Crystal & Space group & System & Theory & Result \\
\hline
Rb2KNpCl6 & No. 14 & - & r²SCAN+rVV10 & formation energy per atom -2.4 eV atom⁻¹ \\
V3MoMn4 & No. 47 & - & r²SCAN & density of electronic states at ε_F 0.72 per eV per atom \\
Tl2MoBr6 & I4/m & - & r²SCAN+U+rVV10 & average Bader charge of Tl 0.73 e; average Bader charge of Mo 1.71 e; average Bader charge of Br -0.53 e \\
PbZrO3 & No. 32 & - & HSE06 & calculated band gap 4.1 eV \\
K3Er2YS6 & No. 12 & - & r²SCAN+rVV10 & K 3p electron count per atom (filled states) 6.0; band center ε_3p − E_VBM of occupied K states -12.76 eV; Er 5d electron count per atom (filled states) 1.8; Y 4d electron count per atom (filled states) 1.7; S 3p electron count per atom (filled states) 4.9; band center ε_3p − E_VBM of occupied S states -1.50 eV \\
YNi9Zn2 & No. 166 & - & r²SCAN & saturation magnetisation μ_0M_s 0.28 T; spin polarization at the Fermi level -55 % \\
MgCuAu4 & No. 12 & - & r²SCAN & elastic stiffness C46 -3.2 GPa \\
LaPd2BiSb & No. 129 & - & r²SCAN & average Bader charge of La 1.62 e; average Bader charge of Pd -0.71 e; average Bader charge of Bi 0.00 e; average Bader charge of Sb -0.19 e \\
MgCu4Ge2 & No. 166 & - & r²SCAN & CIELAB lightness L* 81; CIELAB a* 3; CIE b* 11; C* 12 \\
Ca5Pd6Sn & No. 71 & - & r²SCAN & average Bader charge of Ca 1.33 e; average Bader charge of Pd -1.16 e; average Bader charge of Sn 0.32 e \\
HfZrPdAu & No. 99 & - & r²SCAN & absolute value of the nuclear quadrupole coupling constant of zirconium 15.1 MHz; position of the highest-frequency peak in the zirconium NQR spectrum 4.54 MHz; electric field gradient V_zz at Pd -8.37 ×10²¹ V/m²; η_Q(Pd) 0.00; absolute value of the nuclear quadrupole coupling constant of palladium 134 MHz; position of the highest-frequency peak in the palladium NQR spectrum 40.1 MHz \\
Ca2NiCu & No. 11 & - & r²SCAN & formation energy per atom -0.1 eV atom⁻¹ \\
TiIr4Zn2Sn & P4/mmm & 193Ir Mössbauer spectrum & r²SCAN & isomer shift at Ir nuclei with respect to a metallic Ir absorber -0.62 mm/s \\
TaV2W2 & R-3m & - & r²SCAN & hyperbolic bandwidth 0.00 eV; absorptive part ε_2 of the interband dielectric function averaged from 800 to 2500 nm 53 \\
LaYSn & No. 139 & - & r²SCAN & net spin moment 0.4 μB per atom \\
YRh2Ir & R-3m & - & r²SCAN & hyperbolic bandwidth 0.00 eV; absorptive part ε_2 of the interband dielectric function averaged from 800 to 2500 nm 64 \\
Ba2Pd6BP & No. 166 & - & r²SCAN & electric field gradient V_zz at Ba -3.29 ×10²¹ V/m²; η_Q(Ba) 0.00; absolute value of the nuclear quadrupole coupling constant of barium 18.8 MHz; position of the highest-frequency peak in the barium NQR spectrum 9.38 MHz; electric field gradient V_zz at B 0.59 ×10²¹ V/m²; η_Q(B) 0.00 \\
Fe6IrSi & No. 123 & - & r²SCAN & Fe 3d electron count per atom (filled states) 6.7; occupied Fe 3d band center relative to the Fermi level -2.79 eV; Ir 5d electron count per atom (filled states) 8.1; occupied Ir 5d band center relative to the Fermi level -3.60 eV; Si 3p electron count per atom (filled states) 3.3; occupied Si 3p band center relative to the Fermi level -4.68 eV \\
SrCu2P4 & No. 70 & - & r²SCAN & Bader volume averaged over Sr sites 18.9 Å³; Bader volume averaged over Cu sites 14.0 Å³; Bader volume averaged over P sites 19.9 Å³ \\
ordered MnHf0.5Ti0.5O3 & No. 146 & - & r²SCAN+U & band gap pressure coefficient -10.1 meV/GPa; calculated slope of E_g versus the natural logarithm of volume 1.86 eV; calculated dE_g^dir/d ln V 1.97 eV; fractional change in magnetic moment per fractional change in volume 0.09; bulk modulus 185 GPa \\
C20H18CdN8O10 & No. 2 & - & r²SCAN+rVV10 & conduction-band density-of-states effective mass 4.3 m_e; effective density of states for electrons at T = 300 K 2.2e+20 per cm³; energy distance from the lowest conduction band to the next 0.19 eV; m_h* 10 m_e; density of states effective mass of holes 6.8 m_e; N_V (300 K) 4.5e+20 per cm³ \\
TbNi5Ge3 & No. 62 & - & r²SCAN & Ge 4p electron count per atom (filled states) 3.1; occupied Ge 4p band center relative to the Fermi level -4.01 eV \\
ScZr9O20 & No. 1 & - & r²SCAN & (ρλ)_max (worst transport axis) 229 ×10⁻¹⁶ Ω m²; spin polarization of the current -95 % \\
AlP3O9 & No. 165 & - & r²SCAN & effective mass of holes in the a–b plane 31 m_e; hole effective mass along [001] 1.9 m_e \\